| compound | symmetry | system | method | volume [A^3/atom] |
|---|---|---|---|---|
| Ga3AlN3P | P3m1 | - | DFT-LDA | 13.0 |
| Li5NBr2 | Immm | at 12 GPa | DFT-LDA | 12.6 |
| MgIr2In | P4/mmm | - | DFT-LDA | 15.3 |
| Al3PAs2 | I-4m2 | - | DFT-LDA | 21.6 |
| RuCo2NiSi8 | P4/mmm | +3% biaxial strain in the (001) plane | r²SCAN | 13.4 |
| CdGa4Bi4Te | R3m | -1.5% biaxial strain in the (11-20) plane | PET-OMat-S+D3(BJ) (machine-learned potential) | 32.3 |
| W4PdSi5 | P4/mmm | - | HSE | 14.0 |
| In4NSb3 | P3m1 | - | HSE | 29.8 |